| Compound | Symmetry | Case | Method | Remark | Electron band mass [m_e] | observed |
|---|---|---|---|---|---|---|
| C6H8Cl4Hg2N2 | P-1, No. 2 | - | r2SCAN+D4 | - | 1.93 | - |
| At1 Cl2 I1 | P-1, No. 2 | under an applied pressure of 0.5 GPa | rVV10 | doubtful: the gap is so narrow that the bands may be inverted | 0.69 | - |
| Cr2 I1 Li1 O6 | R3, No. 146 | - | DFT (r2SCAN) | - | 1.34 | - |
| C2H6N10O2 | P-1, No. 2 | - | rVV10 | doubtful: two programs disagree under rVV10 | 4.29 | - |
| Cd1 F6 Hf1 | R-3, No. 148 | - | DFT (r2SCAN) | - | 0.63 | - |
| Mg2Cd5Se7 | R3m | - | DFT (r2SCAN) | - | 0.13 | - |
| Ca1 Mo2 O8 Pb1 | I-4, No. 82 | - | vdW-DF-C09 | - | 1.94 | - |
| ZrSiC2 | P3m1 | - | DFT (PBEsol) | - | 0.30 | - |
| C12H14Cl4N4O2Pt | P-1, No. 2 | - | rVV10 | - | 2.82 | - |
| Cd1 Hg1 P4 Si2 | I-4, No. 82 | same cell size and shape as MgHgSi2P4 | DFT (r2SCAN) | - | 0.32 | - |
| O8 Rb2 Se2 Sn1 | R-3m, No. 166 | - | DFT (r2SCAN) | - | 0.59 | - |
| CaTiN2O8 | P-3 | - | LDA+U | doubtful | 4.78 | - |
| C14H10 | P21, No. 4 | under an applied pressure of 1 GPa | SOGGA | doubtful | 2.68 | - |
| Cd1 Cl6 K2 Sn1 | R3, No. 146 | same cell size and shape as K2CdSnBr6 | DFT (PBEsol) | - | 0.43 | - |
| Nb2MoO8 | Cmm2 | at 7.5 GPa | DFT (r2SCAN) | - | 1.44 | - |
| La2MoWN6 | R3 | on the lattice of Lu2MoWN6 | DFT (r2SCAN) | - | 0.65 | - |
| Ag1 Hg1 In1 Te3 | Cm, No. 8 | - | LMBJ | - | 0.07 | - |
| monoclinic tungstic oxide | P21/c, No. 14 | +1.5% [010]/[001] shear strain | HISS | - | 0.42 | unstrained WO3 (P21/c): electron mass = 0.9 m_e (298 K, approximate value) |
| Al1 As1 S1 Si1 | P3m1, No. 156 | - | HSE06+D3 | - | 0.56 | - |
| KTlI2 | R-3m | at 4 GPa | DFT (PBEsol) | - | 0.32 | - |
| C10H2F4O2S | P-1, No. 2 | - | GAM | - | 1.06 | - |
| Al2 Ge1 Mg1 O6 | R3, No. 146 | same cell size and shape as MgAl2SnO6 | hybrid DFT (HSE06) | - | 0.36 | - |
| GeSnS2Se2 | Cm | - | r2SCAN+D3(BJ) | doubtful | 0.39 | - |
| C10H10Br4N2Pt | C2/m, No. 12 | - | rVV10 | - | 2.75 | - |